Simulation summary

formula & symmetry & system & method & density of states within about 0.2 eV of the Fermi level [states/eV per atom] \\
\hline
ZrReS2Te2 & #187 & pressure: 2 GPa & LDA & 0.933 \\